We ran r²SCAN ΔSCF on r²SCAN+rVV10 geometries on a surface Ir atom (bonded to 9 Ir, and to Br of the adsorbate; level with the adsorbate-free surface's top heavy atom; one of 3 alike) beside reacted HBr (split into Br (on Ir) and H (on Ir)) on bare Ir(111) (coverage 0.98 per nm²) (remark: other products may be lower) and found that its Ir 4f7/2 XPS peak position on a Fermi-referenced binding-energy scale calibrated with one measured line is 60.44 eV, its Ir 4f7/2 chemical shift referenced to the substrate's own Ir 4f7/2 line is -0.37 eV, its ΔBE_initial(Ir 4f7/2) vs. substrate peak is -0.37 eV and its Ir 4f7/2 final-state shift vs. the substrate line is 0.00 eV.